Q: What does DFT-r2SCAN give for the point defect Mn_Si in 4H-SiC (at the 2a Wyckoff position with 4 C nearest neighbours, average distance 1.88 Å)?
A: The minimum Mn–C interatomic distance in charge state -2 is 2.05 Å and the displacement of Mn from the lattice site in charge state -2 is 0.03 Å.